Calculated properties

With DFT-HSE06, we obtain for Ni on B's site in BN (F-43m) (charge 0, spin 3/2, about Td symmetry, nucleus: B with 4 N at 1.53 to 1.58 Å, 2.6 Å from the atom with the most spin, mean of 12 alike) (remark: in a test radical the isotropic part was over 25% off the all-electron value) an a_iso(¹¹B) of -1.16 MHz and a b(¹¹B) (A∥ = a + 2b) of 1.11 MHz.